r2SCAN+U gives Ba2VOF6 in Cc an electron effective mass along the c axis of 1.2 mₑ.

r²SCAN predicts that BaSm2PdO5 in P4/mbm has an ab-plane effective electron mass of 4.0 mₑ and an electron effective mass along the c axis of 2.6 mₑ.

r2SCAN+rVV10 predicts that Ba3V4S13 in C2/c has an electron effective mass along b of 15 mₑ, a m_n* at 16° to the bc-plane normal of 15 mₑ and a conduction-band effective mass at 16° from the c axis of 22 mₑ.

r2SCAN+rVV10 gives Mg(NO3)2·6H2O in P2_1/c an electron effective mass along b of 17 mₑ, an electron effective mass along an axis tilted 4 degrees from [10−1] of 24 mₑ and an electron effective mass along an axis tilted 5 degrees from [101] of 30 mₑ.

r2SCAN+U+rVV10 predicts that KCrVCl6 in P-31c has an ab-plane effective electron mass of 24 mₑ and an electron effective mass along the c axis of 41 mₑ.

r²SCAN predicts that LaCuNb2O7Br in P4/mmm has an ab-plane effective electron mass of 1.2 mₑ and an electron effective mass along the c axis of 3.5 mₑ.

r2SCAN+rVV10 predicts that (H3O)UO2(HSeO3)(SeO4) in P2_1/c has an electron effective mass along b of 33 mₑ.

r²SCAN gives Li2Mg3F8 in Cmce a m_e*[100] of 0.60 mₑ, an electron effective mass along the c axis of 0.61 mₑ and an electron effective mass along b of 0.61 mₑ.